Computed values

GaAs(110) fully covered with Ga-OH and As-H groups (one OH per top Ga, one H per top As), Si atom (in Cl5Si2; bonded to 2 Cl and Si, and to O of the surface) of the adsorbed product of the step O-H* + Si2Cl6 → O-Si(SiCl3)Cl2* + HCl (SiCl3 = trichlorosilyl), coverage 0.74 per nm² / r²SCAN ΔSCF on r²SCAN+rVV10 geometries (remark: not checked against measurements; the surface is metastable, as it has a lower form; the product may have lower forms) / core-level Si 2p3/2 binding-energy shift (relative to Si bonded to 3 Cl and Si in gaseous Si2Cl6): -1.90 eV / initial-state part of the Si 2p3/2 shift (relative to Si bonded to 3 Cl and Si in gaseous Si2Cl6): -0.80 eV / final-state (screening) part of the Si 2p3/2 shift (relative to Si bonded to 3 Cl and Si in gaseous Si2Cl6): -1.10 eV
clean NiSi(010) surface (indexed in Pnma with b as the shortest axis), Si atom (bonded to 3 C and N; one of 2 alike) of intact adsorbed SiMe3(NHSiMe3), coverage 0.44 per nm² / r²SCAN ΔSCF on r²SCAN+rVV10 geometries (remark: not checked against measurements; the thin slab distorts; the surface is metastable, as it has a lower form; at best metastable, as a reacted form is lower) / core-level Si 2p3/2 binding-energy shift (relative to Si bonded to N and 3 C in gaseous SiMe3(NHSiMe3), after adding the adsorbate-free surface's work function): 0.48 eV / initial-state part of the Si 2p3/2 shift (relative to Si bonded to N and 3 C in gaseous SiMe3(NHSiMe3), after adding the adsorbate-free surface's work function): 2.18 eV / final-state (screening) part of the Si 2p3/2 shift (relative to Si bonded to N and 3 C in gaseous SiMe3(NHSiMe3), after adding the adsorbate-free surface's work function): -1.70 eV